First-principles data

* orthorhombic LiCd$_2$InTe$_2$Se$_2$ [Fmm2]: N12 incompressibility 34 GPa
* monoclinic Sr$_5$N$_2$S$_2$ [C2/m]: DFT (PBEsol) incompressibility 53 GPa
* monoclinic Ge$_3$CO$_8$ [C2]: DFT (PBEsol) incompressibility 45 GPa
* hexagonal SrBaNI [P6$_3$mc]: PET-OMAD-S (machine-learned potential) incompressibility 39 GPa
* monoclinic Ta$_3$NbGa$_4$ [Cm]: PET-MAD-S 1.6 (machine-learned potential) incompressibility 157 GPa
* tetragonal CaIr$_2$SiP [I4mm]: PET-OMat-S (machine-learned potential) incompressibility 148 GPa
* TaNbWCu3 [Pm]: PET-OMat-S (machine-learned potential) incompressibility 182 GPa
* orthorhombic Cu$_3$SbTe$_2$S$_2$ [Cmm2]: DFT (PBEsol) incompressibility 67 GPa